{"formula": "monoclinic hafnium(IV) oxide", "sg": "No. 14", "case": "C_i center, defect charge of +4", "xc": "r²SCAN", "remark": "such values missed their lab check, which had only other elements; the frozen core may make Hf's shifts 10 to 20% too large", "initial-state ΔBE(Hf 4f) vs. defect-free crystal (single atom at r = 2.6 Å from defect center) [eV]": 0.87, "initial-state Hf 4f BE shift vs. pristine bulk (one atom at 2.7 Å from the defect center, lower-valued of 2 distinct environments there) [eV]": 0.77, "initial-state chemical shift of the hafnium 4f binding energy, referenced to the perfect lattice, for the atom with the higher value of 2 distinct kinds lying 2.7 Å from the centre of the defect [eV]": 1.09, "initial-state ΔBE(Hf 4f) vs. defect-free crystal (single atom at r = 2.8 Å from defect center) [eV]": 1.07}